compound, system, theory, remark, Bader atomic charge Q of the attacked silicon centre [e], partial charge (Bader) on the leaving O [e]
amorphous SiO2 network, "reaction Si-O + H2 → Si-H + H-O of one molecule with one Si-O bond, at one 1.65 Å bond picked for a low transition state, with the attacked Si bonded to 4 O, and the leaving O to 2 Si at an angle of 157° to the bond, before the molecule comes", r2SCAN+rVV10, a learned potential made the glass, 3.27, -1.64